Calculated properties

| formula | case | functional | remark | result |
|---|---|---|---|---|
| a shorted capacitor of tetragonal (P4mm) BaTiO3 (001) on SrO-ended SrRuO3(001) and under Al(001) | 17 cation planes thick, ending in TiO2, cubic perovskite SrRuO3 and fcc Al strained to fit the film, abrupt single-domain model, polarized away from the top interface, reached by spontaneous reversal from the opposite polarity, at the interface that the polarization points away from | r²SCAN+rVV10 | not checked against measurements; an electrode reconstructed | O(film)–Al(electrode) contacts per unit interface area 12.7 per nm²; shortest contact distance between film O and electrode Al atoms 1.88 Å; mean interfacial bond length between film O and electrode Al 1.88 Å; Ti(film)–Al(electrode) contacts per unit interface area 25.4 per nm²; shortest contact distance between film Ti and electrode Al atoms 2.91 Å; mean interfacial bond length between film Ti and electrode Al 2.92 Å |
| a shorted capacitor of tetragonal (P4mm) BaTiO3 (001) between Al(001) electrodes | 17 cation planes thick, ending in BaO, fcc Al strained to fit the film, started as one domain, polarity named as it started, at the interface that the polarization points away from | r²SCAN+rVV10 | not checked against measurements; the film split into two opposed domains, so its polarization and field are only means; an electrode reconstructed | O(film)–Al(electrode) contacts per unit interface area 6.4 per nm²; shortest contact distance between film O and electrode Al atoms 1.78 Å; mean interfacial bond length between film O and electrode Al 1.78 Å; Ba(film)–Al(electrode) contacts per unit interface area 31.8 per nm²; shortest contact distance between film Ba and electrode Al atoms 3.31 Å; mean interfacial bond length between film Ba and electrode Al 3.56 Å |